compound & space group & system & theory & remark & isotropic hyperfine coupling constant of ¹⁸¹Ta [MHz] \\
\hline
monoclinic hafnium oxide & P2$_1$/c & substitutional tantalum on the hafnium site next to substitutional indium on the hafnium site, charge -1, spin 1/2, about C1 symmetry, nucleus: Ta with 7 O at 2.01 to 2.23 Å, part of the defect and with the most spin & DD-PBE0 on HSE06 geometries & transition-metal guests' couplings missed their lab check; much of the isotropic part may be the PAW potential's error; the PAW potential made test molecules' isotropic parts too large; the orbital term is left out, and may be large; the isotropic part lacks core polarization & -532 \\